Calculations on La on Hf's site next to Mg on Hf's site in HfO2 (Pca21) (charge 0, spin 1/2, about C1 symmetry, nucleus: Mg with 7 O at 2.00 to 2.46 Å, part of the defect, 2.46 Å from the atom with the most spin) with PBEsol on HSE06 geometries (remark: the electron may be partly the host's own; the isotropic part lacks core polarization) yield an isotropic ²⁵Mg hyperfine coupling a of 0.73 MHz and an axial ²⁵Mg hyperfine coupling b (A∥ = a + 2b) of -0.18 MHz.
Calculations on Mg substituting for Si (MgSi) in 3C-silicon carbide (3C polytype, charge 0, spin 1, about C3v symmetry, nucleus: Mg with 4 C at 2.04 to 2.14 Å, part of the defect, 2.13 Å from the atom with the most spin) with DD-PBE0 on HSE06 geometries (remark: the isotropic part lacks core polarization) yield an isotropic ²⁵Mg hyperfine coupling a of 8.15 MHz and an axial ²⁵Mg hyperfine coupling b (A∥ = a + 2b) of 1.76 MHz.
With r²SCAN on HSE06 geometries, we obtain for an O-site vacancy neighboring N substituting for O (VO–NO) in MgO (magnesia) (charge 0, spin 1/2, about C2v symmetry, nucleus: Mg with 1 N at 2.04 Å and 4 O at 2.04 to 2.13 Å, 3.14 Å from the atom with the most spin, mean of 2 alike) (remark: the isotropic part lacks core polarization) an isotropic ²⁵Mg hyperfine coupling a of -1.68 MHz and an axial ²⁵Mg hyperfine coupling b (A∥ = a + 2b) of -1.07 MHz.
With DD-PBE0 on HSE06 geometries, we obtain for S substituting for O neighboring Mg substituting for Ga (SO–MgGa) in monoclinic gallia (charge 0, spin 1/2, on the O site with 3 Ga at a mean 1.91 Å and the Ga site with 6 O at a mean 2.00 Å, about C1 symmetry, nucleus: Mg with 5 O at 1.97 to 2.14 Å and 1 S at 2.55 Å, part of the defect, 2.55 Å from the atom with the most spin) (remark: this charge is never the stable one; the isotropic part lacks core polarization) an isotropic ²⁵Mg hyperfine coupling a of -1.77 MHz and an axial ²⁵Mg hyperfine coupling b (A∥ = a + 2b) of -0.92 MHz.